Computed values

Q: What does DD-PBE0 on HSE06 geometries give for $\mathrm{Ir_{i}}$ in alpha-quartz silica (charge +2, spin 1/2, about C1 symmetry, nucleus: O with 2 Si at 1.68 to 1.69 Å and 1 Ir at 2.07 Å, 2.07 Å from the atom with the most spin)?
A: The isotropic ¹⁷O hyperfine coupling a is -3.64 MHz, the axial ¹⁷O hyperfine coupling b (A∥ = a + 2b) is -1.24 MHz, the quadrupole coupling eQVzz/h of ¹⁷O is 6.38 MHz and the net spin on the atom (in its Voronoi cell) is 0.002 electrons.

Task: estimate the r²SCAN molecular dynamics result for one impact of a neutral 25 eV Ar atom on initially bare monoclinic HfO2(-111), after adding 10.7 HF per nm² (along the surface normal, aiming point 0.1 Å from the uppermost Hf atom, trajectory missing F 1.5 Å above the top by 1.08 Å and F 0.9 Å above the top by 1.79 Å, 0 K slab, at the instant of maximum force on the projectile) (remark: one trajectory, not a mean).
Answer: force on the projectile 35.0 eV/Å, distance from the projectile to the nearest Hf atom 1.79 Å and depth of the projectile (below the host's highest atom, negative above it) -1.71 Å